First-principles data

crystal, space group, functional, result
antifluorite Li6CoO4, -, r2SCAN+U, electron effective mass for density of states calculations 5.4 m_e; N_C (300 K) 3.2e+20 cm⁻³; energy separation to the next conduction band of the same spin 0.00 eV; effective mass of a hole (m*_h) 5.8 m_e; hole DOS effective mass 4.7 m_e; N_V (300 K) 2.6e+20 cm⁻³
Ba2Sr2Y2Cu6O13, "Fmm2, No. 42", DFT-r2SCAN, electron effective mass for density of states calculations 3.2 m_e; N_C (300 K) 1.5e+20 cm⁻³; energy separation to the next conduction band of the same spin 0.13 eV; effective mass of a hole (m*_h) 0.70 m_e; hole DOS effective mass 2.2 m_e; N_V (300 K) 8.5e+19 cm⁻³
Na2PbZnF8, Cmmm, DFT-r2SCAN, electron effective mass for density of states calculations 1.1 m_e; N_C (300 K) 2.7e+19 cm⁻³; energy separation to the next conduction band 4.34 eV; effective mass of a hole (m*_h) 5.9 m_e; hole DOS effective mass 13 m_e; N_V (300 K) 1.2e+21 cm⁻³
Rb2ZrW3O12, R-3m, DFT-r2SCAN, electron effective mass for density of states calculations 5.5 m_e; N_C (300 K) 3.2e+20 cm⁻³; energy separation to the next conduction band 0.00 eV; effective mass of a hole (m*_h) 2.9 m_e; hole DOS effective mass 11 m_e; N_V (300 K) 8.5e+20 cm⁻³
BaAgScF6, P-31c, DFT-r2SCAN, electron effective mass for density of states calculations 0.65 m_e; N_C (300 K) 1.3e+19 cm⁻³; energy separation to the next conduction band 0.79 eV; hole DOS effective mass 42 m_e; N_V (300 K) 6.8e+21 cm⁻³; energy separation between the two highest valence bands 0.00 eV
ScPuCl5, "C2/c, No. 15", r2SCAN+rVV10, electron effective mass for density of states calculations 3.0 m_e; N_C (300 K) 1.3e+20 cm⁻³; energy separation to the next conduction band of the same spin 0.00 eV; separation between E_c↑ and E_c↓ 0.21 eV; effective mass of a hole (m*_h) 5.9 m_e; hole DOS effective mass 5.6 m_e
MgMnGe2O6, "P21/c, No. 14", r2SCAN+U, electron effective mass for density of states calculations 0.38 m_e; N_C (300 K) 6e+18 cm⁻³; energy separation to the next conduction band of the same spin 1.43 eV; effective mass of a hole (m*_h) 5.1 m_e; hole DOS effective mass 7.1 m_e; N_V (300 K) 4.7e+20 cm⁻³
C22H42Cl4N4Pd, "C2/m, No. 12", r2SCAN+rVV10, electron effective mass for density of states calculations 19 m_e; N_C (300 K) 2e+21 cm⁻³; energy separation to the next conduction band 1.82 eV; hole DOS effective mass 27 m_e; N_V (300 K) 3.5e+21 cm⁻³; energy separation between the two highest valence bands 0.00 eV
CsTi(SO4)2, "P-1, No. 2", r2SCAN+U, electron effective mass for density of states calculations 9.5 m_e; N_C (300 K) 7.3e+20 cm⁻³; energy separation to the next conduction band of the same spin 0.03 eV; separation between E_c↑ and E_c↓ 0.63 eV; effective mass of a hole (m*_h) 14 m_e; hole DOS effective mass 8.5 m_e
Sr2Ti2O5, Cc, r2SCAN+U, electron effective mass for density of states calculations 0.72 m_e; N_C (300 K) 1.5e+19 cm⁻³; energy separation to the next conduction band of the same spin 0.12 eV; separation between E_c↑ and E_c↓ 0.18 eV; effective mass of a hole (m*_h) 5.9 m_e; hole DOS effective mass 8.2 m_e
K3PuP2S8, "P21/c, No. 14", r2SCAN+rVV10, electron effective mass for density of states calculations 11 m_e; N_C (300 K) 9.8e+20 cm⁻³; energy separation to the next conduction band of the same spin 0.09 eV; effective mass of a hole (m*_h) 18 m_e; hole DOS effective mass 6.7 m_e; N_V (300 K) 4.4e+20 cm⁻³
LaBiO3, "R-3, No. 148", DFT-r2SCAN, electron effective mass for density of states calculations 0.82 m_e; N_C (300 K) 1.9e+19 cm⁻³; energy separation to the next conduction band 1.25 eV; effective mass of a hole (m*_h) 2.7 m_e; hole DOS effective mass 4.1 m_e; N_V (300 K) 2.1e+20 cm⁻³
TlScP2Se7, C2, r2SCAN+rVV10, electron effective mass for density of states calculations 1.1 m_e; N_C (300 K) 3e+19 cm⁻³; energy separation to the next conduction band 0.40 eV; effective mass of a hole (m*_h) 1.3 m_e; hole DOS effective mass 2.9 m_e; N_V (300 K) 1.2e+20 cm⁻³
LiVO(PO4), "P-1, No. 2", r2SCAN+U, electron effective mass for density of states calculations 4.7 m_e; N_C (300 K) 2.6e+20 cm⁻³; energy separation to the next conduction band of the same spin 0.03 eV; effective mass of a hole (m*_h) 14 m_e; hole DOS effective mass 14 m_e; N_V (300 K) 1.4e+21 cm⁻³
PbFe2(SeO3)4, "P1, No. 1", r2SCAN+U, electron effective mass for density of states calculations 16 m_e; N_C (300 K) 1.6e+21 cm⁻³; energy separation to the next conduction band of the same spin 0.03 eV; effective mass of a hole (m*_h) 3.0 m_e; hole DOS effective mass 3.1 m_e; N_V (300 K) 1.3e+20 cm⁻³
RbBaAlH6, "F-43m, No. 216", DFT-r2SCAN, electron effective mass for density of states calculations 0.42 m_e; N_C (300 K) 6.9e+18 cm⁻³; energy separation to the next conduction band 3.03 eV; effective mass of a hole (m*_h) 0.99 m_e; hole DOS effective mass 2.0 m_e; N_V (300 K) 6.9e+19 cm⁻³